compound & space group & system & method & remark & result \\
\hline
Ba₂HfZrO₆ & #123 & - & HSE06@PBE & - & theoretical lowest direct band-gap energy E_dir 5.397 eV \\
Zr3Ti3MoN7 & Cm & - & PBE & - & near-Fermi-level density of states (DOS, window half-width ≈ 0.4 eV) 0.455 states/eV per atom \\
Na₆CdI₈ & #225 & - & PBE+D3 & - & Hill-averaged Poisson ratio 0.255; speed of sound (longitudinal, polycrystalline) 2.601 km/s; isotropic aggregate VS 1.492 km/s; Debye temperature from elastic constants 152.0 K \\
RuNiGaAl & P4mm & -3% biaxial strain in the (001) plane & PBEsol & - & out-of-plane strain normal to (001) 3.025 % \\
Sc₃In₃GaN₇ & #160 & under biaxial strain of +2.25% in the (0001) plane & PET-OMAD-S (machine-learned potential) & - & strain-induced change in total energy 14.96 meV per atom; average in-plane stress (σxx + σyy)/2 (tensile > 0) 8.854 GPa \\
K₂Au₂I₃Br₃ & #42 & - & PBE & - & formation energy -0.84 eV/atom \\
CoPtNi₂ & #65 & - & PET-OMat-S (machine-learned potential) & - & Hill shear modulus 96.36 GPa; E_VRH 248.9 GPa; Hill-averaged Poisson ratio 0.291; speed of sound (longitudinal, polycrystalline) 5.096 km/s; isotropic aggregate VS 2.764 km/s; Debye temperature from elastic constants 398.6 K \\
ReSnS₂Se₂ & #156 & at 1.5 gigapascals & rVV10 & - & near-Fermi-level density of states (DOS, window half-width ≈ 0.2 eV) 0.477 states/eV per atom \\
WSTe & R3m & - & PBE+D3(BJ) & - & low-frequency dielectric constant 15.9 \\
HfTiN & #31 & +0.8% [010] uniaxial strain & r2SCAN & - & cell volume per atom 13.8 Å^3/atom \\
In₂AlPAs₂ & #8 & at 2 gigapascals & HSE06@PBE & - & theoretical lowest direct band-gap energy E_dir 1.311 eV \\
AgSbSe2 & R-3m & - & LDA & - & cell volume per atom 22.4 Å^3/atom \\
LaPbAlTiO₆ & #119 & - & HSE06 & - & theoretical E_gap 3.85 eV \\
NaLiSe & #216 & under biaxial strain of -0.75% in the (001) plane & PBE & - & direction-averaged hole mass mh (harmonic mean) 0.705 mₑ; strain-induced change in total energy 0.520 meV per atom; average in-plane stress (σxx + σyy)/2 (tensile > 0) -0.448 GPa \\
CaMnSSe & Cm & -1.6% uniaxial strain along [100] & PBEsol & - & lattice constant a 6.660 Å; cell parameter along the b axis 3.898 Å; c-axis length 6.692 Å; density 4.184 g/cm3; mean distance to the closest neighbouring atom 2.662 Å; minimum distance from Se to its nearest neighbors 2.675 Å \\
Co₂SiGe & #123 & +1% [110] uniaxial strain & PET-OMat-S (machine-learned potential) & - & cell volume per atom 11.7 Å^3/atom \\
Bi2RuVO6 & P4/mmm & - & PBEsol & - & theoretical E_gap 0.00 eV \\
CdZn₃S₃Se & #8 & under biaxial strain of -0.8% in the (001) plane & PBE & - & cell volume per atom 22.2 Å^3/atom \\
Ni2InSn & Fm-3m & - & SCAN & - & theoretical E_gap 0.00 eV \\
wurtzite SnC & - & - & PW91 & - & theoretical lowest direct band-gap energy E_dir 0.971 eV \\
InTaO2S2 & Cmmm & - & LDA (VWN) & doubtful & near-Fermi-level density of states (DOS, window half-width ≈ 0.2 eV) 0.198 states/eV per atom \\
CsKBr₂ & #164 & under biaxial strain of +0.75% in the (0001) plane & PET-OMat-S (machine-learned potential) & - & strain-induced change in total energy 0.320 meV per atom; average in-plane stress (σxx + σyy)/2 (tensile > 0) 0.153 GPa \\
Li₄MnVO₆ & #15 & - & PBE+U & - & magnetic moment 0.33 μB/atom \\
LaPd₂Ge₂ & #139 & +2% [100] uniaxial strain & PBEsol & - & near-Fermi-level density of states (DOS, window half-width ≈ 0.2 eV) 0.545 states/eV per atom; strain-induced change in total energy 2.482 meV per atom; σ (uniaxial, tension positive) 2.308 GPa \\